First-principles data

Q: What does GAM give for Cs₂CuAuCl₆ (I4/mmm)?
A: The volume per atom is 31.0 Å³/atom.

Q: What does hybrid DFT (HSE06) give for Cs₂NiCl₅ (P4/mmm)?
A: The ΔEf is -1.50 eV atom⁻¹.

Q: What does HSE06+D3(BJ) give for WNb₂S₄Se₂ (P6̄m2) (remark: doubtful: it includes the strain energy of another functional's geometry)?
A: The ΔEf is -1.02 eV atom⁻¹.

Task: estimate the DFT (PBEsol) result for Fe4Ag3Pt2 (Imm2).
Answer: net magnetization 1.29 Bohr magnetons per atom

Task: estimate the hybrid DFT (HSE06) result for CaZrPb2O6 (F-43m).
Answer: volume per atom 14.4 Å³/atom

Task: estimate the DFT (r2SCAN) result for VO (I4̄m2).
Answer: net magnetization 0.00 Bohr magnetons per atom

Task: estimate the HSEsol result for ScMnCl₅ (C2/c) (spins up-down-up-down) (remark: doubtful: the step to a band edge, which was taken from another method's bands, may not hold here).
Answer: theoretical band-gap energy 4.44 eV

Q: What does PET-OMat-S (machine-learned potential) give for In₄P₂NSb (Pmm2)?
A: The bulk modulus K is 56 GPa.

Q: What does Stillinger-Weber (force field) give for Cd₅HgS₅Te (P3m1) (at 2 GPa)?
A: The volume per atom is 25.4 Å³/atom.

Q: What does DFT (PBEsol) give for ScZr₂In₃ (Cmmm) (-3.6% biaxial strain in the (010) plane)?
A: The electronic DOS in a window of about ±0.2 eV centered on the Fermi energy is 0.779 states/eV per atom, the strain energy Es is 29.25 meV/atom and the average in-plane stress (tensile positive) is -6.377 GPa.

Q: What does PET-OMat-S (machine-learned potential) give for Sc₃Cd₂In (P4/mmm)?
A: The volume per atom is 22.4 Å³/atom.

Q: What does SevenNet-0 (machine-learned potential) give for La₂YIn₃Te₆ (C2/m)?
A: The lowest ω_opt(Γ) (< 0 if imaginary) is 18.09 1/cm.

Task: estimate the r2SCAN+rVV10 result for Fe₃MnNi₁₂ (P4/mmm).
Answer: electronic DOS in a window of about ±0.4 eV centered on the Fermi energy 0.549 states/eV per atom, DOS spin polarization near EF -45.56 % and maximum local spin moment 3.633 μ_B

Q: What does DFT (r2SCAN) give for La2Sc4As2S (Cm) (-2.4% biaxial strain in the (001) plane)?
A: The lattice constant a is 12.13 Å, the b lattice parameter is 3.776 Å, the unit cell dimension c is 9.279 Å, the density is 5.006 g/cc, the ⟨dNN⟩ is 2.703 Å and the shortest bond length from Sc to its first coordination sphere is 2.531 Å.

Q: What does GW (G0W0 from r2SCAN) give for MgAl₁₀O₁₆ (R3m) (+1.6% uniaxial strain along [1-100])?
A: The theoretical Eg (direct) is 7.616 eV.

Q: What does r2SCAN+D3(BJ) give for Ag2BiSbO4 (C2)?
A: The hole effective mass (harmonic mean over directions) is 1.878 m₀.